Computed values

At the DFT (PBEsol) level, rutile TiO2 codoped with 4 Ga_Ti and 4 Sb_Ti per 8 f.u. (most stable configuration found, fully relaxed, P-421m symmetry, ideal rutile axes, a ≤ b) (remark: the same calculation in r2SCAN+rVV10 missed its lab check; the gap is narrow, which makes responses unsure; undoped rutile TiO2 comes out much too soft) shows a ratio of the soft-mode dielectric strength to the ionic permittivity along a of 0.64, a fractional soft-mode contribution to ε_ion along b of 0.64 and a fractional soft-mode contribution to ε_ion along c of 0.16.

According to DFT (PBEsol), rutile SnO2 (stress-free, space group P42/mnm, the ideal rutile cell's axes a ≤ b) (remark: the same calculation in r2SCAN+rVV10 missed its lab check; the gap is narrow, which makes responses unsure) has a ratio of the soft-mode dielectric strength to the ionic permittivity along a of 0.67, a fractional soft-mode contribution to ε_ion along b of 0.67 and a fractional soft-mode contribution to ε_ion along c of 1.